Co7Ge3 (cobalt germanide) [C2/m], (110) face by r2SCAN → vacuum work function 4.61 eV
ScNi3H (scandium nickel hydride) [P63/mmc], (11-20) face, spin polarisation off by r2SCAN → vacuum work function 3.64 eV
Tc-Mn-Fe compound TcMn2Fe [Pmmm], (111) face by r2SCAN → vacuum work function 4.60 eV
Os-Cu-Zn compound OsCu2Zn3 [Cmmm], (110) face by r2SCAN → vacuum work function 4.42 eV